Formula	Symmetry	Method	Electric field gradient (EFG) V<sub>zz</sub> at potassium nuclei [×10²¹ V/m²]	K quadrupolar asymmetry parameter η<sub>Q</sub>	Magnitude of C<sub>Q</sub>(K) [MHz]	Position of the highest-frequency peak in the potassium NQR spectrum [MHz]	Electric field gradient (EFG) V<sub>zz</sub> at iron nuclei [×10²¹ V/m²]	Fe quadrupolar asymmetry parameter η<sub>Q</sub>
KFeRhS<sub>3</sub> (potassium iron rhodium sulfide)	P2<sub>1</sub>/m	r2SCAN	-1.57	0.50	2.28	1.19	-6.38	0.35